[PBEsol on rescaled r2SCAN geometries] orthorhombic TiSi2 (titanium disilicide) [Fddd], freestanding NW (wire axis ∥ [010], D = 0.44 nm), axes chosen so that a < b < c, 9-atom Ti3Si6 repeat unit (remark: partly reconstructed from the ideal cut): largest atomic magnetic moment = 0.35 μB, lowest atomic magnetic moment (negative if opposed to the largest) = -0.35 μB, net sum of the atomic magnetic moments (per 9-atom cell) = 0.00 μB
[r2SCAN meta-GGA] RuAl [Pm-3m], free-standing 0.49 nm diameter [110] nanowire, 6 atoms per repeat, as Al3Ru3 (remark: partly reconstructed from the ideal cut; magnetic here, unlike the bulk, perhaps spuriously; functionals differ widely on its moments; its moments gain little, and may vanish with more k-points): largest atomic magnetic moment = 0.60 μB, lowest atomic magnetic moment (negative if opposed to the largest) = -0.37 μB, net sum of the atomic magnetic moments (per 6-atom cell) = 0.52 μB
[r2SCAN on rescaled PBEsol geometries] cubic Pt (platinum) [Fm-3m], freestanding NW (wire axis ∥ [100], D = 0.44 nm), 4 atoms per period: largest atomic magnetic moment = 0.46 μB, net sum of the atomic magnetic moments (per 4-atom cell) = 1.84 μB
[r2SCAN meta-GGA] cubic TiN (titanium(III) nitride) [Fm-3m], cleavage along the (311) plane, interlayer spacing 0.64 Å at the cut, N termination on one face and Ti on the other (remark: r2SCAN probably overstates the clean faces' magnetism): largest atomic magnetic moment (at a rigid opening of 1.9 Å) = 0.37 μB, largest atomic magnetic moment (at a rigid opening of 2.6 Å) = 0.54 μB, largest atomic magnetic moment (at a rigid opening of 3.6 Å) = 0.59 μB, largest atomic magnetic moment (rigidly separated, far apart) = 0.65 μB
[PBEsol on rescaled r2SCAN geometries] TaP [I41md], free-standing 0.41 nm diameter [110] nanowire, 4 atoms per repeat, as Ta2P2: largest atomic magnetic moment = 0.59 μB, lowest atomic magnetic moment (negative if opposed to the largest) = -0.58 μB, net sum of the atomic magnetic moments (per 4-atom cell) = 0.01 μB
[PBEsol on rescaled r2SCAN geometries] Mo [Im-3m], free-standing 0.63 nm thick (100) film, 4 atomic layers, with 10.1 N atoms/nm² adsorbed in an ordered layer on the top face (remark: functionals differ widely on its moments): largest atomic magnetic moment = 0.15 μB, lowest atomic magnetic moment (negative if opposed to the largest) = 0.00 μB, net sum of the atomic magnetic moments (per 5-atom cell) = 0.22 μB
[r2SCAN meta-GGA] hexagonal TaN (tantalum(III) nitride) [P-6m2], freestanding NW (wire axis ∥ [10-10], D = 0.57 nm), Ta6N6 per period, 12 atoms in total (remark: magnetic here, unlike the bulk, perhaps spuriously; not relaxed again in its lowest spin state; another spin state competes): largest atomic magnetic moment = 0.09 μB, lowest atomic magnetic moment (negative if opposed to the largest) = -0.07 μB, net sum of the atomic magnetic moments (per 12-atom cell) = 0.01 μB
[PBEsol on rescaled r2SCAN geometries] tetragonal NbAs (niobium monoarsenide) [I41md], freestanding (001) thin film (t = 0.59 nm), 4 atomic layers thick, inequivalent surfaces, Nb-terminated top covered by an ordered fluorine overlayer at 8.3 atoms nm⁻² (remark: functionals differ widely on its moments): largest atomic magnetic moment = 0.00 μB
[RPBE on rescaled r2SCAN geometries] cubic CoSi (cobalt monosilicide) [P213], freestanding NW (wire axis ∥ [100], D = 0.65 nm), Co7Si7 per period, 14 atoms in total (remark: partly reconstructed from the ideal cut): largest atomic magnetic moment = 1.32 μB, lowest atomic magnetic moment (negative if opposed to the largest) = -0.02 μB, net sum of the atomic magnetic moments (per 14-atom cell) = 4.75 μB
[r2SCAN meta-GGA] orthorhombic NiSi (nickel monosilicide) [Pnma], freestanding NW (wire axis ∥ [100], D = 0.64 nm), Ni7Si7 per period, 14 atoms in total (remark: partly reconstructed from the ideal cut; magnetic here, unlike the bulk, perhaps spuriously; functionals differ widely on its moments; another spin state competes): largest atomic magnetic moment = 0.14 μB, lowest atomic magnetic moment (negative if opposed to the largest) = 0.00 μB, net sum of the atomic magnetic moments (per 14-atom cell) = 0.56 μB
[r2SCAN meta-GGA] cubic Nb (columbium) [Im-3m], freestanding NW (wire axis ∥ [110], D = 0.45 nm), 4 atoms per period (remark: its spin cancels within each atom; magnetic here, unlike the bulk, perhaps spuriously; another spin state competes): largest atomic magnetic moment = 0.01 μB, lowest atomic magnetic moment (negative if opposed to the largest) = -0.01 μB, net sum of the atomic magnetic moments (per 4-atom cell) = 0.00 μB
[DFT (PBEsol)] cubic CoAl (cobalt monoaluminide) [Pm-3m], freestanding (100) thin film (t = 2.96 nm), 21-layer slab, Al-terminated on both sides: largest atomic magnetic moment = 0.51 μB, lowest atomic magnetic moment (negative if opposed to the largest) = 0.00 μB, net sum of the atomic magnetic moments (per 21-atom cell) = 1.42 μB